Simulation summary

Within r2SCAN on r2SCAN+rVV10 geometries, intact adsorbed AlMe2Cl on alpha-quartz SiO2(0001) bearing 9.7 geminal silanol groups per square nanometer (coverage 0.70 per nm²) is found to have a shift of the vacuum level by the adsorbate (relative to the adsorbate-free surface) of 0.38 eV.